compound & symmetry & case & theory & result \\
\hline
Ti12PtIn3 & P4/mmm, tetragonal & V(Ti) (q = 0) (site 4 of 5), 32-atom cell, from the pure elements & PBEsol & formation energy E_f 1.72 eV \\
HfPd6Ag & P4/mmm, tetragonal & Li(Pd) (next to 4 Ag and 8 Pd), 1 in 24 & PBEsol & energy of substitution -0.58 eV \\